Computed values

Within binary-encounter-Bethe (BEB) theory on G0W0 levels//ωB97X-D3(BJ), gaseous TiCl3(NCO) (name: trichloro(isocyanato)titanium) (remark: not checked against measurements) is found to have a total electron-impact ionization cross section at 12 eV of 0.0659 Å², a total electron-impact ionization cross section at 15 eV of 1.88 Å², a total electron-impact ionization cross section at 20 eV of 5.92 Å², a total electron-impact ionization cross section at 30 eV of 11.6 Å², a total electron-impact ionization cross section at 50 eV of 16.3 Å² and a total electron-impact ionization cross section at 70 eV of 17.5 Å².
Within binary-encounter-Bethe (BEB) theory on G0W0 levels//ωB97X-D3(BJ), gaseous Zn(OH)2 (name: dihydroxozinc) (remark: not checked against measurements) is found to have a total electron-impact ionization cross section at 12 eV of 0.0741 Å², a total electron-impact ionization cross section at 15 eV of 0.728 Å², a total electron-impact ionization cross section at 20 eV of 1.97 Å², a total electron-impact ionization cross section at 30 eV of 3.93 Å², a total electron-impact ionization cross section at 50 eV of 5.97 Å² and a total electron-impact ionization cross section at 70 eV of 6.74 Å².
gaseous [GaBr3]2 (name: gallium tribromide dimer) was studied in binary-encounter-Bethe (BEB) theory on G0W0 levels//ωB97X-D3(BJ) (remark: not checked against measurements), where its total electron-impact ionization cross section at 12 eV equals 1.03 Å², its total electron-impact ionization cross section at 15 eV equals 5.86 Å², its total electron-impact ionization cross section at 20 eV equals 13.5 Å², its total electron-impact ionization cross section at 30 eV equals 22.4 Å², its total electron-impact ionization cross section at 50 eV equals 28.6 Å² and its total electron-impact ionization cross section at 70 eV equals 29.2 Å².
Within binary-encounter-Bethe (BEB) theory on Hartree-Fock orbitals with an ωB97M-V threshold, gaseous n-C4H10 (name: butane) (remark: not checked against measurements) is found to have a total electron-impact ionization cross section at 12 eV of 0.0611 Å² and a total electron-impact ionization cross section at 15 eV of 0.899 Å².
Within binary-encounter-Bethe (BEB) theory on G0W0 levels//ωB97X-D3(BJ), gaseous ZrCl2(NH2)2 (name: diamidodichlorozirconium) (remark: not checked against measurements) is found to have a total electron-impact ionization cross section at 12 eV of 0.476 Å², a total electron-impact ionization cross section at 15 eV of 2.95 Å², a total electron-impact ionization cross section at 20 eV of 7.02 Å², a total electron-impact ionization cross section at 30 eV of 12.3 Å², a total electron-impact ionization cross section at 50 eV of 16.4 Å² and a total electron-impact ionization cross section at 70 eV of 17.2 Å².
gaseous ZrHF3 (name: trifluorohydridozirconium) was studied in binary-encounter-Bethe (BEB) theory on G0W0 levels//ωB97X-D3(BJ) (remark: not checked against measurements), where its total electron-impact ionization cross section at 12 eV equals 0.0370 Å², its total electron-impact ionization cross section at 15 eV equals 0.389 Å², its total electron-impact ionization cross section at 20 eV equals 1.81 Å², its total electron-impact ionization cross section at 30 eV equals 4.17 Å², its total electron-impact ionization cross section at 50 eV equals 6.50 Å² and its total electron-impact ionization cross section at 70 eV equals 7.47 Å².
gaseous RuO2Br (name: bromodioxoruthenium) was studied in binary-encounter-Bethe (BEB) theory on G0W0 levels//ωB97X-D3(BJ) (remark: not checked against measurements), where its total electron-impact ionization cross section at 12 eV equals 0.299 Å², its total electron-impact ionization cross section at 15 eV equals 1.59 Å², its total electron-impact ionization cross section at 20 eV equals 4.17 Å², its total electron-impact ionization cross section at 30 eV equals 7.70 Å², its total electron-impact ionization cross section at 50 eV equals 10.7 Å² and its total electron-impact ionization cross section at 70 eV equals 11.5 Å².